First-principles data

Within SevenNet-0 (machine-learned potential), Hg3ZnTe4 [I-42m] is found to have a shear modulus (Hill average) of 10.06 GPa, a Young's modulus (Hill average) of 27.64 GPa, an elastic constant C11 of 44.50 GPa, an elastic constant C12 of 32.42 GPa, an elastic constant C13 of 32.72 GPa and an elastic constant C33 of 44.06 GPa.

the PdNi (001) surface [No. 12] (film thickness 4.3 Å) was studied in DFT-r2SCAN, where its work function equals 5.01 eV.

Within DFT-r2SCAN, the SrScPt2Zn (100) surface [No. 119] (film thickness 4.2 Å) is found to have a work function of 3.27 eV.

Neutral Co on the Nb site (next to 5 Al, 7 Co and 4 Nb) in NbCoAl [No. 38] (36 atoms/cell) was studied in DFT-HSE06, where its density of states within about 0.4 eV of the Fermi level equals 0.340 states/eV per atom, its spin polarisation near the Fermi level equals -4.55 %, its net spin moment of the cell equals 23.13 μB and its largest spin moment on one atom equals 1.987 μB.

Neutral Pt on the Rh site (4-fold site) in La2Rh3PtP4 [No. 21] (30 atoms/cell) was studied in DFT-r2SCAN, where its mean outward shift of the defect site's first shell of neighbours equals 0.015 Å and its largest shift of a host atom equals 0.229 Å.

A substitutional Ga impurity at the Zn site in BeZnSi2P4 [No. 82] (1 out of 4) was studied in DFT-HSE06 (remark: doubtful: it includes the strain energy of another functional's geometry), where its substitution energy equals 0.96 eV.

CoNi2Cu5 [No. 6] was studied in DFT-HSE06, where its density of states within about 0.4 eV of the Fermi level equals 0.260 states/eV per atom, its spin polarisation near the Fermi level equals -18.21 % and its largest spin moment on one atom equals 2.186 μB.

Within HISS, a thin film exposing the (100) face of Fe4Ni5 (approximately 11 Å thick, {110} in cubic notation, with manganese replacing the outermost iron) is found to have a net magnetic moment of 1.88 μB/atom.

the HfAu5 (100) surface [No. 65] (film thickness 13.0 Å) was studied in DFT-HSE06 (remark: doubtful), where its density of states within about 0.2 eV of the Fermi level equals 0.372 states/eV per atom.

the beryllium monoxide (110) surface [No. 216] (film thickness 13.4 Å) was studied in SevenNet-0 (machine-learned potential), where its surface energy equals 1.31 J/m2.

The (100) surface of Mn2FeCo [I4/mmm] (5.2 Å film) was studied in DFT-r2SCAN, where its net magnetic moment equals 2.92 μB/atom.

Within DFT-r2SCAN, a substitutional Au impurity at the Li site (next to 4 Li and 4 Ni) in Li2NiIn [No. 216] (1 out of 16) is found to have a density of states within about 0.4 eV of the Fermi level of 0.434 states/eV per atom.